First-principles data

Formula & Symmetry & System & Functional & Remark & Result & expt. \\
\hline
Rh2O3 & R-3c & +1.6% biaxial strain in the (0001) plane, other dimensions held & PBE & without LO-TO splitting & highest zone-center phonon 556 cm⁻¹ & - \\
rock-salt AlSb & Fm-3m & - & PET-OMAD-S (machine-learned potential) & - & shear modulus (Hill average) 19.33 GPa; Young's modulus (Hill average) 52.25 GPa; energy relative to the I-4m2 structure -16.97 meV/atom & AlSb (F-43m): shear modulus 33 GPa (polycrystal, 298 K), Young's modulus 83 GPa (polycrystal, 298 K) \\
V2Pt3SSe9 & P3m1 & +0.75% shear strain between [0001] and [1-100] & PBE+D3(BJ) & - & density of states within about 0.4 eV of the Fermi level 0.476 states/eV per atom; spin polarisation near the Fermi level 63.75 %; largest spin moment on one atom 1.454 μB; energy relative to the unstrained cell 0.094 meV/atom; shear stress 0.209 GPa & - \\
TaMoSe3Te & - & sheet, +2% biaxial strain in its plane & PBEsol & - & density of states within about 0.2 eV of the Fermi level 0.566 states/eV per atom; energy relative to the unstrained cell 8.859 meV/atom; mean in-plane stress, positive in tension 2.210 N/m & - \\